Computed values

HSE06 gives the monoclinic BaSr4O5 (010) surface in C2/m, no. 12 (t_film = 3.7 Å) an ionization energy of 3.96 eV. PBEsol gives the tetragonal SrNi4P2 (001) surface in P42/mnm, no. 136 (t_film = 8.7 Å) a calculated band gap E_g of 0.00 eV. HSE06 predicts that the point defect C_N (next to 1 Al) in trigonal Ga2AlNAs2 in P3m1, no. 156 (x_C = 12.5%) has an average DOS within approximately ±0.4 eV of the Fermi level of 0.078 states/eV per atom. r2SCAN gives a (110) film of MoRu3Si2 (about 8 Å thick (on the ordered crystal's own axes), with Co for the outermost Ru) an average DOS within approximately ±0.2 eV of the Fermi level of 0.587 states/eV per atom.